Simulation summary

Compound, Space group, Functional, Result
BaRu3Sn6, Cmcm, r²SCAN, mass density 8.00 g/cm^3; E_compound − E_competing phases -4 meV/atom; cohesive energy per atom 4.36 eV/atom; density of states at the Fermi level 0.41 per eV per atom
Sc6ReO12, R-3, r²SCAN+rVV10, mass density 5.05 g/cm^3; E_compound − E_competing phases 4 meV/atom; cohesive energy per atom 7.01 eV/atom